First-principles data

1. C₈H₈N₁₈O₈ [P1̄], (001) in-plane biaxial strain of +2%: HSE06+D3 computed lowest direct bandgap 2.950 eV, harmonic average of the effective mass of holes over crystal directions 5.463 m_e, strain-induced change in total energy 0.330 meV atom⁻¹, ⟨σ∥⟩ (tension positive) 0.621 GPa
2. C11H20N2O3 [P1], at 4 GPa: LDA computed lowest direct bandgap 4.658 eV
3. Na₃TaF₈ [C2/c], under 6 GPa: HSE03 computed lowest direct bandgap 6.949 eV
4. RbYS2 [R-3m]: HSE06@PBE computed lowest direct bandgap 4.099 eV
5. CaZnOTe [P6₃mc], same cell size and shape as SrZnOTe: WC computed lowest direct bandgap 1.524 eV
6. Ba₄Ta₂O₉ [P6₃/m], ε_[11̄00] = +1.2%, uniaxial: TASK computed lowest direct bandgap 5.464 eV
7. C₁₀H₁₆N₂O₂ [P1̄], under 1 GPa: HSE06+D3 computed lowest direct bandgap 4.207 eV
8. PdPtSe₂O₆ [P1̄], ε_[001] = -1%, uniaxial: HSE06 computed lowest direct bandgap 2.909 eV